Al₇BN₈ (Cm), interstitial Zn atom, ordered alloy by DD-RSH-CAM (remark: this charge state isn't settled) → distance from the Zn atom to its nearest neighbour, B (charge -1) 1.95 Å, distance from the Zn atom to its nearest neighbour, B (charge -2) 1.93 Å, distance from the Zn atom to its nearest neighbour, B (charge -4) 1.92 Å